Computed values

We ran a collision-limit estimate on ωB97M(2)//PBE0-D3(BJ) on the gas-phase reaction SOCl2 → SCl2 + O (remark: not checked against measurements) and found that its log10 of an upper bound on the high-pressure rate constant in s⁻¹ at 200 °C is -29.7, its log10 of an upper bound on the high-pressure rate constant in s⁻¹ at 300 °C is -21.6 and its log10 of an upper bound on the high-pressure rate constant in s⁻¹ at 400 °C is -15.9.
We ran a collision-limit estimate on ωB97M-V//PBE0-D3(BJ) on the gas-phase reaction Si(NH2)2(NMe2)2 → Si(NH2)2(NMe2) + NMe2 (remark: not checked against measurements) and found that its log10 of an upper bound on the high-pressure rate constant in s⁻¹ at 200 °C is -25.2, its log10 of an upper bound on the high-pressure rate constant in s⁻¹ at 300 °C is -17.2 and its log10 of an upper bound on the high-pressure rate constant in s⁻¹ at 400 °C is -11.6.
When the gas-phase reaction La(SiH3)Cl2 → LaCl2 + SiH3 is calculated with a collision-limit estimate on CCSD(T)//PBE0-D3(BJ) (remark: not checked against measurements), the log10 of an upper bound on the high-pressure rate constant in s⁻¹ at 200 °C is -8.4, the log10 of an upper bound on the high-pressure rate constant in s⁻¹ at 300 °C is -3.9 and the log10 of an upper bound on the high-pressure rate constant in s⁻¹ at 400 °C is -0.8.
We ran a collision-limit estimate on ωB97M-V//PBE0-D3(BJ) on the gas-phase reaction GeCl3(OH) → GeCl2(OH) + Cl (remark: not checked against measurements) and found that its log10 of an upper bound on the high-pressure rate constant in s⁻¹ at 200 °C is -24.2, its log10 of an upper bound on the high-pressure rate constant in s⁻¹ at 300 °C is -16.9 and its log10 of an upper bound on the high-pressure rate constant in s⁻¹ at 400 °C is -11.8.
When the gas-phase reaction SnMe2(NMe2)2 → SnMe2(NMe2) + NMe2 is calculated with a collision-limit estimate on r2SCAN-D4//PBE0-D3(BJ) (remark: not checked against measurements), the log10 of an upper bound on the high-pressure rate constant in s⁻¹ at 200 °C is -3.8, the log10 of an upper bound on the high-pressure rate constant in s⁻¹ at 300 °C is 0.3 and the log10 of an upper bound on the high-pressure rate constant in s⁻¹ at 400 °C is 3.2.
When the gas-phase reaction Ir(nacnac)3 → Ir(nacnac)2 + nacnac (nacnac: N,N'-dimethyl-2,4-pentanediiminato) is calculated with a collision-limit estimate on ωB97M-V//PBE0-D3(BJ) (remark: not checked against measurements), the log10 of an upper bound on the high-pressure rate constant in s⁻¹ at 200 °C is -16.3, the log10 of an upper bound on the high-pressure rate constant in s⁻¹ at 300 °C is -9.4 and the log10 of an upper bound on the high-pressure rate constant in s⁻¹ at 400 °C is -4.5.
We ran a collision-limit estimate on ωB97M-V//PBE0-D3(BJ) on the gas-phase reaction InHBr2 → InHBr + Br (remark: not checked against measurements) and found that its log10 of an upper bound on the high-pressure rate constant in s⁻¹ at 200 °C is -19.3, its log10 of an upper bound on the high-pressure rate constant in s⁻¹ at 300 °C is -13.0 and its log10 of an upper bound on the high-pressure rate constant in s⁻¹ at 400 °C is -8.6.
We ran a collision-limit estimate on CCSD(T)//PBE0-D3(BJ) on the gas-phase reaction GaH2(NEt2) → GaH2 + NEt2 (remark: not checked against measurements) and found that its log10 of an upper bound on the high-pressure rate constant in s⁻¹ at 200 °C is -19.3, its log10 of an upper bound on the high-pressure rate constant in s⁻¹ at 300 °C is -12.7 and its log10 of an upper bound on the high-pressure rate constant in s⁻¹ at 400 °C is -8.0.
When the gas-phase reaction La(iPrCp)3 → La(iPrCp)2 + iPrCp is calculated with a collision-limit estimate on PBE0-D3(BJ) (remark: not checked against measurements), the log10 of an upper bound on the high-pressure rate constant in s⁻¹ at 200 °C is -23.5, the log10 of an upper bound on the high-pressure rate constant in s⁻¹ at 300 °C is -15.6 and the log10 of an upper bound on the high-pressure rate constant in s⁻¹ at 400 °C is -10.1.
We ran a collision-limit estimate on r2SCAN-D4//PBE0-D3(BJ) on the gas-phase reaction SeH(OH) → SeH + OH (remark: not checked against measurements) and found that its log10 of an upper bound on the high-pressure rate constant in s⁻¹ at 200 °C is -10.9, its log10 of an upper bound on the high-pressure rate constant in s⁻¹ at 300 °C is -6.1 and its log10 of an upper bound on the high-pressure rate constant in s⁻¹ at 400 °C is -2.7.
We ran a collision-limit estimate on CCSD(T)//PBE0-D3(BJ) on the gas-phase reaction Si(NMe2) → Si + NMe2 (remark: not checked against measurements) and found that its log10 of an upper bound on the high-pressure rate constant in s⁻¹ at 200 °C is -24.7, its log10 of an upper bound on the high-pressure rate constant in s⁻¹ at 300 °C is -17.4 and its log10 of an upper bound on the high-pressure rate constant in s⁻¹ at 400 °C is -12.2.
When the gas-phase reaction [In(OH)3]2 → 2 In(OH)3 is calculated with a collision-limit estimate on PBE0-D3(BJ) (remark: not checked against measurements), the log10 of an upper bound on the high-pressure rate constant in s⁻¹ at 200 °C is -3.7, the log10 of an upper bound on the high-pressure rate constant in s⁻¹ at 300 °C is 0.1 and the log10 of an upper bound on the high-pressure rate constant in s⁻¹ at 400 °C is 2.7.
When the gas-phase reaction OsO → Os + O is calculated with a collision-limit estimate on ωB97M-V//PBE0-D3(BJ) (remark: not checked against measurements; unsure, as CCSD(T) disagrees; spin-orbit coupling is treated only roughly; a ground state's spin is unsure), the log10 of an upper bound on the high-pressure rate constant in s⁻¹ at 200 °C is -35.5, the log10 of an upper bound on the high-pressure rate constant in s⁻¹ at 300 °C is -26.5 and the log10 of an upper bound on the high-pressure rate constant in s⁻¹ at 400 °C is -20.2.
We ran a collision-limit estimate on ωB97M(2)//PBE0-D3(BJ) on the gas-phase reaction SiCl3(acac) → SiCl2(acac) + Cl (acac: acetylacetonato) (remark: not checked against measurements) and found that its log10 of an upper bound on the high-pressure rate constant in s⁻¹ at 200 °C is -14.6, its log10 of an upper bound on the high-pressure rate constant in s⁻¹ at 300 °C is -9.1 and its log10 of an upper bound on the high-pressure rate constant in s⁻¹ at 400 °C is -5.2.
When the gas-phase reaction SiMe3(NC4H8) → SiMe2(NC4H8) + Me (NC4H8: pyrrolidino) is calculated with a collision-limit estimate on ωB97M-V//PBE0-D3(BJ) (remark: not checked against measurements), the log10 of an upper bound on the high-pressure rate constant in s⁻¹ at 200 °C is -24.2, the log10 of an upper bound on the high-pressure rate constant in s⁻¹ at 300 °C is -16.7 and the log10 of an upper bound on the high-pressure rate constant in s⁻¹ at 400 °C is -11.5.
We ran a collision-limit estimate on r2SCAN-D4//PBE0-D3(BJ) on the gas-phase reaction GeF(OH)3 → Ge(OH)3 + F (remark: not checked against measurements) and found that its log10 of an upper bound on the high-pressure rate constant in s⁻¹ at 200 °C is -40.5, its log10 of an upper bound on the high-pressure rate constant in s⁻¹ at 300 °C is -30.5 and its log10 of an upper bound on the high-pressure rate constant in s⁻¹ at 400 °C is -23.4.
We ran a collision-limit estimate on ωB97M(2)//PBE0-D3(BJ) on the gas-phase reaction GeCl3(NCO) → GeCl3 + NCO (remark: not checked against measurements) and found that its log10 of an upper bound on the high-pressure rate constant in s⁻¹ at 200 °C is -24.8, its log10 of an upper bound on the high-pressure rate constant in s⁻¹ at 300 °C is -17.2 and its log10 of an upper bound on the high-pressure rate constant in s⁻¹ at 400 °C is -11.9.
When the gas-phase reaction Hf(NHMe)(OMe)3 → Hf(OMe)3 + NHMe is calculated with a collision-limit estimate on CCSD(T)//PBE0-D3(BJ) (remark: not checked against measurements), the log10 of an upper bound on the high-pressure rate constant in s⁻¹ at 200 °C is -23.5, the log10 of an upper bound on the high-pressure rate constant in s⁻¹ at 300 °C is -15.8 and the log10 of an upper bound on the high-pressure rate constant in s⁻¹ at 400 °C is -10.4.
We ran a collision-limit estimate on ωB97M-V//PBE0-D3(BJ) on the gas-phase reaction [MoBr4]2 → 2 MoBr4 (remark: not checked against measurements; a ground state's spin is unsure; at the collision or kT/h limit) and found that its log10 of an upper bound on the high-pressure rate constant in s⁻¹ at 200 °C is 13.0.
When the gas-phase reaction GaMe2(NMe2) → GaMe2 + NMe2 is calculated with a collision-limit estimate on ωB97M-V//PBE0-D3(BJ) (remark: not checked against measurements), the log10 of an upper bound on the high-pressure rate constant in s⁻¹ at 200 °C is -17.0, the log10 of an upper bound on the high-pressure rate constant in s⁻¹ at 300 °C is -10.6 and the log10 of an upper bound on the high-pressure rate constant in s⁻¹ at 400 °C is -6.1.
When the gas-phase reaction Ir(acac)(cod) → Ir(acac) + cod (acac: acetylacetonato, cod: 1,5-cyclooctadiene) is calculated with a collision-limit estimate on PBE0-D3(BJ) (remark: not checked against measurements), the log10 of an upper bound on the high-pressure rate constant in s⁻¹ at 200 °C is -33.3, the log10 of an upper bound on the high-pressure rate constant in s⁻¹ at 300 °C is -23.9 and the log10 of an upper bound on the high-pressure rate constant in s⁻¹ at 400 °C is -17.2.
We ran a collision-limit estimate on CCSD(T)//PBE0-D3(BJ) on the gas-phase reaction AsH2(NH2) → AsH2 + NH2 (remark: not checked against measurements) and found that its log10 of an upper bound on the high-pressure rate constant in s⁻¹ at 200 °C is -11.4, its log10 of an upper bound on the high-pressure rate constant in s⁻¹ at 300 °C is -6.3 and its log10 of an upper bound on the high-pressure rate constant in s⁻¹ at 400 °C is -2.8.
We ran a collision-limit estimate on ωB97M-V//PBE0-D3(BJ) on the gas-phase reaction GeCl3(hmds) → GeCl3 + hmds (hmds: bis(trimethylsilyl)amido) (remark: not checked against measurements) and found that its log10 of an upper bound on the high-pressure rate constant in s⁻¹ at 200 °C is -19.2, its log10 of an upper bound on the high-pressure rate constant in s⁻¹ at 300 °C is -12.1 and its log10 of an upper bound on the high-pressure rate constant in s⁻¹ at 400 °C is -7.2.
When the gas-phase reaction Sn(guan)2 → Sn(guan) + guan (guan: N,N'-diisopropyl-2-dimethylamidoguanidinato) is calculated with a collision-limit estimate on PBE0-D3(BJ) (remark: not checked against measurements), the log10 of an upper bound on the high-pressure rate constant in s⁻¹ at 200 °C is -9.1, the log10 of an upper bound on the high-pressure rate constant in s⁻¹ at 300 °C is -3.7 and the log10 of an upper bound on the high-pressure rate constant in s⁻¹ at 400 °C is 0.2.
When the gas-phase reaction [Y(SiH3)3]2 → 2 Y(SiH3)3 is calculated with a collision-limit estimate on ωB97M(2)//PBE0-D3(BJ) (remark: not checked against measurements), the log10 of an upper bound on the high-pressure rate constant in s⁻¹ at 200 °C is -17.1, the log10 of an upper bound on the high-pressure rate constant in s⁻¹ at 300 °C is -10.1 and the log10 of an upper bound on the high-pressure rate constant in s⁻¹ at 400 °C is -5.3.
We ran a collision-limit estimate on CCSD(T)//PBE0-D3(BJ) on the gas-phase reaction SbH2Me → SbH2 + Me (remark: not checked against measurements) and found that its log10 of an upper bound on the high-pressure rate constant in s⁻¹ at 200 °C is -8.5, its log10 of an upper bound on the high-pressure rate constant in s⁻¹ at 300 °C is -3.9 and its log10 of an upper bound on the high-pressure rate constant in s⁻¹ at 400 °C is -0.8.
We ran a collision-limit estimate on CCSD(T)//PBE0-D3(BJ) on the gas-phase reaction Ge(allyl)Cl3 → GeCl3 + allyl (remark: not checked against measurements; the program warned about an electronic state) and found that its log10 of an upper bound on the high-pressure rate constant in s⁻¹ at 200 °C is -11.5, its log10 of an upper bound on the high-pressure rate constant in s⁻¹ at 300 °C is -6.2 and its log10 of an upper bound on the high-pressure rate constant in s⁻¹ at 400 °C is -2.4.
When the gas-phase reaction HfMe(OMe)3 → HfMe(OMe)2 + OMe is calculated with a collision-limit estimate on r2SCAN-D4//PBE0-D3(BJ) (remark: not checked against measurements), the log10 of an upper bound on the high-pressure rate constant in s⁻¹ at 200 °C is -34.0, the log10 of an upper bound on the high-pressure rate constant in s⁻¹ at 300 °C is -24.6 and the log10 of an upper bound on the high-pressure rate constant in s⁻¹ at 400 °C is -18.0.
When the gas-phase reaction In(NH2)2(NMe2) → In(NH2)(NMe2) + NH2 is calculated with a collision-limit estimate on ωB97M-V//PBE0-D3(BJ) (remark: not checked against measurements), the log10 of an upper bound on the high-pressure rate constant in s⁻¹ at 200 °C is -15.0, the log10 of an upper bound on the high-pressure rate constant in s⁻¹ at 300 °C is -9.2 and the log10 of an upper bound on the high-pressure rate constant in s⁻¹ at 400 °C is -5.1.
When the gas-phase reaction InMe2(acac) → InMe(acac) + Me (acac: acetylacetonato) is calculated with a collision-limit estimate on PBE0-D3(BJ) (remark: not checked against measurements), the log10 of an upper bound on the high-pressure rate constant in s⁻¹ at 200 °C is -11.1, the log10 of an upper bound on the high-pressure rate constant in s⁻¹ at 300 °C is -6.0 and the log10 of an upper bound on the high-pressure rate constant in s⁻¹ at 400 °C is -2.3.
When the gas-phase reaction [Sc(SiMe3)3]2 → 2 Sc(SiMe3)3 is calculated with a collision-limit estimate on ωB97M-V//PBE0-D3(BJ) (remark: not checked against measurements), the log10 of an upper bound on the high-pressure rate constant in s⁻¹ at 200 °C is -14.1, the log10 of an upper bound on the high-pressure rate constant in s⁻¹ at 300 °C is -7.7 and the log10 of an upper bound on the high-pressure rate constant in s⁻¹ at 400 °C is -3.3.
We ran a collision-limit estimate on r2SCAN-D4//PBE0-D3(BJ) on the gas-phase reaction BiH2(NH2) → BiH2 + NH2 (remark: not checked against measurements) and found that its log10 of an upper bound on the high-pressure rate constant in s⁻¹ at 200 °C is -4.8, its log10 of an upper bound on the high-pressure rate constant in s⁻¹ at 300 °C is -0.9 and its log10 of an upper bound on the high-pressure rate constant in s⁻¹ at 400 °C is 1.7.